Computed values

Ba2PtPdPb4 [Amm2] was studied in r2SCAN meta-GGA, where its lattice constant a equals 8.018 Å, its lattice constant b equals 4.642 Å, its lattice constant c equals 12.43 Å, its density equals 10.08 g/cm³ and its mean distance to the nearest neighbour equals 3.022 Å.

ordered Sn0.5Ge0.5 [Amm2] was studied in MS2, where its density of states within about 0.2 eV of the Fermi level equals 0.387 states/eV per atom.